HfMoSn in I4/mmm by PET-MAD-S 1.6 (machine-learned potential) (remark: without LO-TO splitting) -> highest phonon wavenumber at q = 0 (without LO–TO splitting) 202 1/cm
ordered Cd$_{0.5}$Hg$_{0.5}$Te in R3m, No. 160 by vdW-DF2 (remark: without LO-TO splitting) -> highest phonon wavenumber at q = 0 (without LO–TO splitting) 129 1/cm